Calculated properties

With GGA-PBEsol, we obtain for tetragonal IrAuSn4 intermetallic [P4/mmm, No. 123] a volume per atom of 22.9 Å³/atom.
With MACE-MPA-0 (machine-learned potential), we obtain for monoclinic Sn4Se3S2 [Cm, No. 8] a volume per atom of 26.8 Å³/atom.